Computed values

## gaseous ZrH2, name: zirconium dihydride
ωB97M-V//ωB97X-D3(BJ) results
contribution of zirconium 5s atomic orbitals to the molecular orbital that loses an electron on vertical ionization: 48 %
contribution of zirconium 4d atomic orbitals to the molecular orbital that loses an electron on vertical ionization: 47 %
proportion of the orbital vacated on vertical ionisation lying outside the occupied shells of the free atoms: 5 %
√⟨r²⟩ of the orbital emptied upon vertical ionization: 1.8 Å

## gaseous ZrCpF, name: (cyclopentadienyl)fluorozirconium
ωB97M-V//ωB97X-D3(BJ) results
contribution of zirconium 5s atomic orbitals to the molecular orbital that loses an electron on vertical ionization: 52 %
contribution of zirconium 4d atomic orbitals to the molecular orbital that loses an electron on vertical ionization: 43 %
√⟨r²⟩ of the orbital emptied upon vertical ionization: 1.9 Å

## gaseous Zr(OtBu), name: (tert-butoxo)zirconium
ωB97M-V//ωB97X-D3(BJ) results
contribution of zirconium 5s atomic orbitals to the molecular orbital that loses an electron on vertical ionization: 87 %
contribution of zirconium 4d atomic orbitals to the molecular orbital that loses an electron on vertical ionization: 9 %
proportion of the orbital vacated on vertical ionisation lying outside the occupied shells of the free atoms: 4 %
√⟨r²⟩ of the orbital emptied upon vertical ionization: 2.1 Å

## gaseous Zr(OMe)2, name: dimethoxozirconium
ωB97M-V//ωB97X-D3(BJ) results
remark: a ground state's spin is unsure; spin-contaminated
contribution of zirconium 5s atomic orbitals to the molecular orbital that loses an electron on vertical ionization: 55 %
contribution of zirconium 4d atomic orbitals to the molecular orbital that loses an electron on vertical ionization: 39 %
proportion of the orbital vacated on vertical ionisation lying outside the occupied shells of the free atoms: 5 %
√⟨r²⟩ of the orbital emptied upon vertical ionization: 1.8 Å

## gaseous ZrO(OH), name: hydroxooxozirconium
ωB97M-V//ωB97X-D3(BJ) results
contribution of zirconium 5s atomic orbitals to the molecular orbital that loses an electron on vertical ionization: 63 %
contribution of zirconium 4d atomic orbitals to the molecular orbital that loses an electron on vertical ionization: 26 %
proportion of the orbital vacated on vertical ionisation lying outside the occupied shells of the free atoms: 8 %
√⟨r²⟩ of the orbital emptied upon vertical ionization: 1.9 Å